Simulation summary

HSE06 gives CsInSe2 (C2/c, monoclinic) (remark: doubtful: it relaxed to a cell whose proportions differ from the given one's by over 8%) an E_f of -1.1 eV/atom.
PET-OMat-S (machine-learned potential) gives Ca4NAsTe (Cmcm, orthorhombic) an E_f of -1.3 eV/atom.
r²SCAN predicts that CdZn4Se4Te (Cm, monoclinic) (remark: doubtful: it includes the strain energy of another functional's geometry) has an E_f of -0.8 eV/atom.
LAK predicts that In2BN2P (Imm2, orthorhombic) (remark: doubtful: it includes the strain energy of another functional's geometry) has an E_f of -0.2 eV/atom.
PBEsol predicts that GeSi2 (C2/m, monoclinic) has an E_f of 0.0 eV/atom.
MACE-MPA-0 (machine-learned potential) gives BaIrSiO6 (P312, trigonal) an E_f of -2.0 eV/atom.
r²SCAN gives antiperovskite Lu3InN (Pm-3m) an E_f of -1.2 eV/atom.
r²SCAN predicts that CaMgAu2 (P4/mmm, tetragonal) has an E_f of -0.7 eV/atom.
MS-B86bl predicts that Rh2AuGe (P4/mmm) (remark: doubtful: it includes the strain energy of another functional's geometry) has an E_f of -0.1 eV/atom.
optB88-vdW predicts that HfZrAg (P4/nmm) has an E_f of -0.1 eV/atom.
optB88-vdW gives CrNi5 (Cmmm, orthorhombic) (remark: doubtful: it includes the strain energy of another functional's geometry) an E_f of 0.0 eV/atom.
LDA gives Ca2HgZnSe4 (R3m, rhombohedral) an E_f of -1.1 eV/atom.
r²SCAN gives W6AlSi (Pm-3, cubic) an E_f of -0.1 eV/atom.
MACE-MPA-0 (machine-learned potential) predicts that Al3B2P3Sb2 (R3m, rhombohedral) has an E_f of -0.1 eV/atom.
HSE06 predicts that Pb5Se7 (C2/m, monoclinic) (remark: doubtful: it includes the strain energy of another functional's geometry) has an E_f of -0.3 eV/atom.
PBEsol predicts that NaICl6 (R-3, rhombohedral) has an E_f of -0.6 eV/atom.
HSE06 gives Sn4CdS3Se2 (I4mm, tetragonal) an E_f of -0.4 eV/atom.
GAM gives CaTlO6I (P312) an E_f of -0.9 eV/atom.
SevenNet-0 (machine-learned potential) gives TaNi3 (P63/mmc) an E_f of -0.4 eV/atom.
PET-MAD-S 1.6 (machine-learned potential) predicts that CsK3NaH5 (Cm, monoclinic) has an E_f of -0.2 eV/atom.
r²SCAN gives Pt2CuZn (Cmmm, orthorhombic) an E_f of -0.4 eV/atom.
r²SCAN gives LaPd5Al2 (I4/mmm, tetragonal) an E_f of -0.9 eV/atom.
PBEsol predicts that CuHg2GaTe4 (I-42m, tetragonal) has an E_f of -0.2 eV/atom.
PET-MAD-S 1.6 (machine-learned potential) gives SrTiF6 (Fm-3m, cubic) an E_f of -3.9 eV/atom.